DFT results

formula	case	theory	remark	log10(r_net / s⁻¹) per site at 150 °C, competing reactions neglected	log10(r_net / s⁻¹) per site at 250 °C, competing reactions neglected	log10(r_net / s⁻¹) per site at 350 °C, competing reactions neglected	log10(r_net / s⁻¹) per site at 450 °C, competing reactions neglected
amorphous Si3N4 with 4.3 NH2 and 4.3 NH per nm², carrying the product of Mo(CO)6 → Mo(CO)5* + CO	reaction Mo(CO)5* + H2 → Mo(CO)5(H2) (which leaves the surface), 1.16 nm² periodic slab, gas held at 10 Pa	transition-state theory on rev-vdW-DF2//r2SCAN+rVV10	not checked against measurements; its edge-sharing tetrahedra may be unusually reactive; one patch of a glass that a learned potential made; the slab has a lower form	-7.8	-5.6	-4.0	-2.9
native oxide of molybdenum, modeled as amorphous MoO3 with 4.1 OH per nm²	reaction O-H* + hexyne → O-(hexyne·H)* (hexyne = 3-hexyne), 1.46 nm² periodic slab, gas held at 10 Pa	transition-state theory on optB88-vdW//r2SCAN+rVV10	r2SCAN+rVV10 missed its lab check on sticking probabilities; a structure isn't fully relaxed; one patch of a glass that a learned potential made; the product can fall back, so it assumes a further step that takes 1 s	-0.9	-0.9	-0.9	-2.3